- TiN(001) deposited on W$_{2}$C(101): r²SCAN+rVV10 work of separation 3.08 J/m², work of adhesion (at most twice the metal's surface energy) 3.08 J/m², contact angle 43 degrees, spacing 1.92 Å
- LaCuO$_{3}$(10$\bar{1}$4) on top of SiC$_{2}$N$_{4}$(110): r²SCAN+rVV10 (remark: this method failed a lab check: work of separation) work of separation 0.71 J/m²
- CuAu(101) on WO2(111) (tugarinovite structure): r²SCAN+rVV10 work of separation 1.50 J/m², work of adhesion (at most twice the metal's surface energy) 1.50 J/m², contact angle 86 degrees, spacing 1.99 Å
- LaGa$_{2}$(0001) on top of BaCu$_{2}$Se$_{2}$(101): r²SCAN+rVV10 (remark: this method failed a lab check: work of separation) work of separation 1.82 J/m²
- I-4 Ti3Ge(100) on Pna21 MgSiN2(010): r²SCAN+rVV10 (remark: this method failed a lab check: work of separation) work of separation 2.84 J/m²
- WO$_{3}$(001) on top of Si(100): r²SCAN+rVV10 work of separation 2.52 J/m², shortest distance across 1.68 Å, interface dipole 1.25 eV
- NbAs$_{2}$(20$\bar{1}$) on top of InGaP$_{2}$(100) [zincblende (110)]: r²SCAN+rVV10 (remark: this method failed a lab check: work of separation) work of separation 1.04 J/m²
- Pm-3m SrTl(111) on P-3m1 Sb2Te(0001): r²SCAN+rVV10 work of separation 1.40 J/m², shortest distance across 2.96 Å, contact potential -1.92 eV
- Sb(0001) deposited on LaAlO$_{3}$(11$\bar{2}$0): r²SCAN+rVV10 (remark: this method failed a lab check: a work of adhesion's change between two substrates) work of separation 0.40 J/m², work of adhesion (at most twice the metal's surface energy) 0.40 J/m²
- Ni$_{3}$S$_{2}$(10$\bar{1}$1) on top of ZrN(100): r²SCAN+rVV10 work of separation 1.96 J/m², shortest distance across 1.94 Å, contact potential 2.54 eV
- NiSi(111) on top of Cu$_{2}$CdSnTe$_{4}$(001): r²SCAN+rVV10 (remark: this method failed a lab check: work of separation) work of separation 1.37 J/m²
- CoCr$_{2}$O$_{4}$(110) on top of LaScO$_{3}$(001): r²SCAN+rVV10 work of separation 2.89 J/m², shortest distance across 1.88 Å, interface dipole 0.66 eV